* O1 Zr2(11-20) slab [P-3m1, No. 164], 4.9 Å film: hybrid DFT (HSE06) (remark: doubtful: it includes the strain energy of another functional's geometry) specific surface energy 1.85 J m⁻²
* In1 Pt2 Sc3(1 0 1) slab [P4/mmm, No. 123], 12.6 Å film: DFT (r2SCAN) specific surface energy 1.51 J m⁻²
* Ag1 Fe1 Y3(0 1 0) slab [P21/m, No. 11], 3.8 Å film: SG4 (remark: doubtful: it includes the strain energy of another functional's geometry) specific surface energy 1.17 J m⁻²
* C2 Sc2 V1(0 1 0) slab [C2/c, No. 15], 19.3 Å film: PET-MAD-S 1.6 (machine-learned potential) specific surface energy 2.21 J m⁻²
* Ba3 Sr1(0 0 1) slab [Cmcm, No. 63], 10.3 Å film: PET-OMAD-S (machine-learned potential) specific surface energy 0.23 J m⁻²
* Sc3 Te4(0 0 1) slab [C2/m, No. 12], 12.6 Å film: vdW-DF2 (remark: doubtful: it includes the strain energy of another functional's geometry) specific surface energy 0.93 J m⁻²
* Ge1 Pt2 Sn1(1 0 0) slab [Pmmn, No. 59], 11.9 Å film: DFT (r2SCAN) specific surface energy 1.07 J m⁻²
* Ca2 Pd3(1 0 0) slab [P4/mbm, No. 127], 10.5 Å film: MACE-MPA-0 (machine-learned potential) specific surface energy 0.86 J m⁻²